First-principles data

Pt1 Rh6 Ru2 (space group No. 12) by DFT (r2SCAN) => partial DOS of Ru 4d states at EF per eV and Ru atom 1.14, partial DOS of Rh 4d states at EF per eV and Rh atom 1.02, partial DOS of Pt 5d states at EF per eV and Pt atom 0.72
Au2 Ca3 In1 (space group No. 123) by DFT (r2SCAN) (remark: metallic, and in good metals electrons carry most of the heat) => B/G 1.92, vl 3.44 km/s, transverse acoustic velocity 1.91 km/s, Debye sound velocity vD 2.12 km/s, ΘD 216 K, κph,min 0.47 W/mK
Bi1 Ca1 (space group No. 123) by r2SCAN+rVV10 => mean atoms-in-molecules (AIM) basin volume for Ca 15.6 Å³, mean atoms-in-molecules (AIM) basin volume for Bi 44.8 Å³
Sb3 Si1 Ti2 (space group No. 115) by DFT (r2SCAN) => volume-normalised absorption cross-section of a small spherical particle in water over 400–700 nm 8.2 μm²/μm³, volume-normalised absorption cross-section of a small spherical particle in water over 700–1350 nm 2.5 μm²/μm³